Computed values

RbTl2Fe3O6 (space group P2_1) by r²SCAN+rVV10 => shear modulus μ 15 GPa, modulus of elasticity 40 GPa
TlNdVN3 (space group P21/c), no spin by DFT-r2SCAN (remark: 4f levels left out) => calculated minimum direct energy gap 0.36 eV
TbTiVN4 (space group P2_12_12_1) by DFT-r2SCAN => V/N 13.1 A^3/atom
FeO (space group P42/mmc), (201) surface by DFT-r2SCAN => work function Φ 3.85 eV [experiment: FeO (NaCl type, Fm-3m): work function 3.85 eV]
PtZrIrS5 (space group C2/m) by r²SCAN+rVV10 => ΔEf -0.92 eV atom⁻¹
MgVSiO4 (space group Cmcm) by DFT-r2SCAN => K0 154 GPa
Bi2Mg9Te6 (space group I2_13), (111) facet by r²SCAN+rVV10 => surface energy σ 0.40 J m⁻²
Mg3RuO6 (space group R-3) by DFT-r2SCAN => shear modulus μ 62 GPa, modulus of elasticity 164 GPa